1. intermetallic YPd2Al (P63/mmc), Y_Al[0], supercell of 32 atoms: r²SCAN mean outward shift of the defect site's first shell of neighbours 0.120 Å, largest shift of a host atom 0.121 Å
2. Zn3CdS3Te (R3m), Cd_Zn[0], supercell of 32 atoms: HSE mean outward shift of the defect site's first shell of neighbours 0.150 Å, largest shift of a host atom 0.158 Å